[r2SCAN+D3(BJ)-ATM+SOC] NbSi7C8 (P-4m2), neutral Nb vacancy, 64-atom cell: density of states within about 0.4 eV of the Fermi level = 0.128 states/eV per atom
[r²SCAN] (110)-oriented NiCuAl2 surface (Fm-3m, #225), thickness t = 6.2 Å: surface energy = 1.47 J/m²
[HSEsol] Zr2Ta3Ge4 (P21/c), (010) surface, 13.9 Å film: work function = 3.67 eV
[GGA-PBEsol] Ti2RuSi2, (100) film, about 9 Å thick (on the ordered crystal's own axes), with V for the outermost Ti: mean distance to the nearest neighbour = 2.444 Å, height between the outermost atoms = 8.120 Å, distance from a replaced site to the nearest atom of the rest of the film = 2.476 Å